Simulation summary

[PBEsol on HSE06 geometries] beta-Ga₂O₃, substitutional tungsten impurity at the gallium site, charge +2, spin 1/2, on the Ga site with 6 O at a mean 2.00 Å, about Cs symmetry, nucleus: Ga with 4 O at 1.82 to 1.89 Å, 3.38 Å from the atom with the most spin, mean of 2 alike: quadrupole coupling eQVzz/h of ⁶⁹Ga = 24.3 MHz, net spin on the atom (in its Voronoi cell) = 0.008 electrons
[LAK on r2SCAN geometries] amorphous indium gallium oxide with an atomic In:Ga ratio of 1:2, O atom (bonded to 1 In and 2 Ga; 3.57 Å from the defect) at interstitial H (charge -1; as a hydroxyl; nearest metals Ga at 2.3 Å, Ga at 2.6 Å, Ga at 2.7 Å, In at 2.8 Å and Ga at 3.1 Å) (remark: such values missed their lab check; a learned potential made the glass; metals trap two of the electrons, and in HSE06 such forms are almost never as stable as charge +1; includes a lasting rearrangement of the glass; the sign means little, as η is near 1): quadrupole coupling C_Q of ¹⁷O = 3.22 MHz
[r2SCAN+rVV10//rev-vdW-DF2] the reaction SiCl4* → SiCl3* + Cl* on Si-terminated tetragonal MoSi2(112) (remark: the same calculation in rev-vdW-DF2 missed its lab check): activation barrier from the adsorbed reactant = 0.95 eV, energy of the transition state relative to the gas-phase reactant = 0.53 eV
[r2SCAN+rVV10] unsupported (110) slab of rutile TiO₂ (space group P42/mnm) containing 4 cation layers, in-plane lattice constants optimized, areas taken before relaxation, unpassivated (remark: not checked against measurements): mean bond length in cation layer 1 (counted from the surface, mean of both faces) = 1.911 Å, mean bond length in cation layer 2 (counted from the surface, mean of both faces) = 1.932 Å
[r²SCAN] zb-AlN:Zn,V with Zn on 4.17% and V on 2.08% of cation sites, cell and ions relaxed to zero stress, single Al₄₅Zn₂VN₄₈ SQS cell (remark: not checked against measurements): lattice constant a = 4.382 Å
[r2SCAN on HSE06 geometries] monoclinic ZrO2 (P21/c), interstitial C, charge -1, spin 1/2, about C1 symmetry (remark: this charge is never the stable one): net spin on all the C atoms = 0.56 electrons, net spin on all the O atoms = 0.30 electrons, net spin on all the Zr atoms = 0.14 electrons
[HSE] sapphire (Al₂O₃), oxygen self-interstitial, total magnetic moment 0 μB for q = 0 and 1 μB for q = -1 (remark: one charge is never the lowest (negative U); from an extrapolated curve; such barriers missed their lab check, and real ones can be far lower): classical capture barrier from the configuration-coordinate curves (electron capture at charge 0) = 0.07 eV, Marcus capture barrier (electron capture at charge 0) = 0.01 eV, Marcus capture barrier (hole capture at charge -1) = 0.04 eV
[DD-r2SCAN] β-Si3N4 (P63/m), Zn on Si's site, in its lowest form at each charge (remark: the supercell may bias an open shell's anisotropy; not checked against measurements): slope of the formation energy with tensile biaxial strain in the (001) plane (charge -1, Fermi level at the valence band top) = -251 meV/%, slope of the formation energy with tensile strain under uniaxial stress along [100] (charge -1, Fermi level at the valence band top, minimum over orientations) = -106 meV/%, slope of the formation energy with tensile strain under uniaxial stress along [100] (charge -1, Fermi level at the valence band top, maximum over orientations) = -19 meV/%
[one-shot HSE06 on r2SCAN+rVV10 orbitals and geometries] free-standing (110) slab of tetragonal (P42/nmc) HfO₂ with 6 cation layers, reference cell for hkl: 3.6 × 3.6 × 5.2 Å, adsorbate loading per face: 2 HCl per 26 Å² (remark: this method missed its lab check; it may have no barrier to the lower form; sensitive to the arrangement of H; only metastable; the k-mesh can miss a band edge): ionisation energy (from the bulk band edge, mean of both faces) = 9.62 eV
[PBEsol (partly with r2SCAN force constants) + T-matrix] 3C-SiC, substitutional tantalum impurity at the carbon site, q = +1, Ta displaced from the lattice site after relaxation (remark: not checked against measurements; the defect's scattering is probably a little low; a weak resonance can come from the cell's size; from a small supercell, whose images affect the defect strongly): resonant phonon-scattering frequency = 3.4 THz
[RPBE//r2SCAN+rVV10] Cl-covered InP(110) at a coverage of 5.4 Cl atoms/nm², starting from the clean surface, reaction HCl(g) → Cl(surface) + 1/2 H2(g), 1.47 nm^2 surface supercell (remark: r2SCAN+rVV10 missed its lab check on metals; a rebuilt layer, which a real surface needn't reach): mean reaction energy (from zero up to this coverage) = -0.61 eV
[HSE06 on r2SCAN geometries] excess Ru atom in non-crystalline Si₂N₂O, net charge +1, Fermi energy at midgap, cell average over ground-state sites (remark: not checked against measurements; a learned potential made the glass; the guest binds to a flaw of the glass in some cells; the glass settled further in some cells): solution energy (against a free Ru atom) = -2.24 eV
[optB88-vdW//r2SCAN+rVV10] methylated amorphous SiO2 (a model of SiOCH), with 2.8 Si-CH3 and 1.4 OH per nm², reaction OH* + BuSH → SBu* + H2O (BuSH = butanethiol), 1.45 nm² cell (remark: not checked against measurements; one patch of a glass that a learned potential made; the slab may have a lower form): reaction energy (from the separated reactants to the adsorbed products) = -0.17 eV, reaction energy (from the separated reactants to the separated products) = 0.14 eV, desorption energy of the gaseous product = 0.31 eV
[GGA-PBEsol] Al_Si substitutional defect at the (131) twin boundary in C54-type TiSi₂, A = 0.73 nm² per solute, unit cell set with c > b > a (remark: not checked against measurements): Rice-Wang change in the work of separation per solute atom (negative if embrittling) (solute at its most stable site on either fracture surface) = -0.20 eV
[B2GP-PLYP-D3(BJ)//ωB97X-D3(BJ)] electron-induced dipolar dissociation of gaseous C₆F₁₄ into F⁻ and rearranged CF₃CF₂CFCF₂CF₂CF₃⁺, parent molecule: perfluorohexane (remark: not checked against measurements): thermochemical threshold energy at 0 K = 10.71 eV
[transition-state theory on r2SCAN+rVV10 (no better than guessing on published processes)] bare Ru(0001) versus methylated amorphous SiO₂ (a model of SiOCH), with 2.8 Si-CH₃ and 1.4 OH per nm², initial uptake of tricarbonyl(1,3-cyclohexadiene)ruthenium after the inhibitor butylphosphonic acid (100 Pa; a layer with a one-molecule gap in each cell wherever it stays, which leaves SiOCH with none), precursor partial pressure 10 Pa (remark: this method missed its lab check on sticking probabilities; first steps on ideal surfaces, not a film's selectivity; one patch of a glass that a learned potential made; the limits are for a further step that takes 1 s or no time; the slab may have a lower form; this approach missed its lab check on selectivity; uptake on Ru(0001) is rough): lower limit of log10 of the uptake rate on Ru(0001) over that on SiOCH (150 °C) = -13.7, lower limit of log10 of the uptake rate on Ru(0001) over that on SiOCH (250 °C) = -11.4, upper limit of log10 of the uptake rate on Ru(0001) over that on SiOCH (150 °C) = -12.7, upper limit of log10 of the uptake rate on Ru(0001) over that on SiOCH (250 °C) = -9.3
[ωB97X-D3(BJ)] gaseous Ni(MeCp)F, name: fluoro(methylcyclopentadienyl)nickel: shortest Ni-C distance (center to ligand) = 2.149 Å, longest Ni-C distance (center to ligand) = 2.165 Å, Ni-F distance = 1.766 Å, F-Ni-MeCp angle = 174 degrees
[r2SCAN+rVV10] NMe3 adsorbed on TiN(111), with a full layer of O in the places of the next N, undissociated, 1.08 molecules/nm² (remark: an idealized termination; a bond of the surface opens): net Bader charge on the adsorbate = 0.20 e, work function change on adsorption = -2.26 eV
[r²SCAN] amorphous In-Ga-Zn-O (In:Ga:Zn = 2:1:2), Zn atom (bonded to 5 O; to 4 O without the defect; 2.63 Å from the defect) at interstitial H (charge -1; as a hydroxyl; nearest metals Zn at 2.3 Å, Ga at 2.5 Å, Ga at 2.5 Å, Zn at 2.6 Å and Zn at 2.8 Å) (remark: such values missed their lab check; a learned potential made the glass; metals trap two of the electrons, and in HSE06 such forms are almost never as stable as charge +1): quadrupole coupling C_Q of ⁶⁷Zn = 14.4 MHz, field-gradient asymmetry η = 0.61
[r2SCAN+rVV10//rev-vdW-DF2] the reaction CH2OH* → CHOH* + H* on Si-terminated TaSi2(10-12) (remark: the same calculation in rev-vdW-DF2 missed its lab check): activation barrier from the adsorbed reactant = 1.28 eV
[r2SCAN ΔSCF on r2SCAN+rVV10 geometries] clean Ru(0001), C atom (in C9H9O3Ru; bonded to 3 C and Ru) of the adsorbed product of the step Ru(dmbd)(CO)3 → C9H9O3Ru* + H* (Ru(dmbd)(CO)3 dissociates at a C-H bond of one of the diene's methyls; dmbd = 2,3-dimethylbutadiene), coverage = 0.99/nm2 (remark: its lab check passed, but had no case like this; the product may have lower forms): core-level C 1s binding energy (from the Fermi level, calibrated to one measured line) = 285.39 eV
[r²SCAN] hexagonal SiC (4H, P6₃mc) containing 3.8×10²⁰ Al atoms/cm³ in place of 0.781% of the Si atoms, dopants: neutral and periodic, site: hexagonal, neighbors: 4 C, lattice: undoped r2SCAN, site symmetry: 3m, SOC: off (remark: not checked against measurements; another form is close in energy, and other methods may prefer it): Fermi level below the valence band edge (undoped host with as many holes in rigid bands) = 0.085 eV, density of states at the Fermi level (undoped host with as many holes in rigid bands) = 6.7e+21 per eV per cm³
[GGA-PBEsol] polar orthorhombic (Pca21) ZrO2 with Ca on 3.12% of the cation sites and compensating vacancies on 1.56% of the O sites, (001) film at -1% biaxial strain, one quasi-random Zr31CaO63 cell, uniform polarization reversal with oxygen crossing the cation planes, through Pbcm (remark: the same calculation in r2SCAN+rVV10 missed its lab check; real films switch at far lower fields): intrinsic coercive field from the path's steepest slope (forward) = 15.6 MV/cm, intrinsic coercive field from the path's steepest slope (backward) = 15.6 MV/cm
[GGA-PBEsol] Be-doped tetragonal (P42/nmc) Hf₀.₅Zr₀.₅O₂ with Be on 3.12% of cation sites and compensating vacancies on 1.56% of O sites, cell and ions relaxed to zero stress, single Zr₁₆Hf₁₅BeO₆₃ SQS cell (remark: the same calculation in r2SCAN+rVV10 missed its lab check): energy relative to the polar Pca21 phase = 15.6 meV per formula unit